Calculations on Zr₅CTe₃ (Pnma) with r2SCAN, harmonic yield a lowest optical phonon at Γ (negative if imaginary) by r2SCAN of 21 cm⁻¹, a highest phonon at Γ without the LO shift by r2SCAN of 622 cm⁻¹, a lowest phonon among the waves that double the cell (negative if imaginary) by r2SCAN of 15 cm⁻¹, a most imaginary phonon (negative, or 0 if there is none) by r2SCAN of 0 cm⁻¹, a top of the phonon spectrum by r2SCAN of 622 cm⁻¹ and a mean phonon frequency by r2SCAN of 185 cm⁻¹.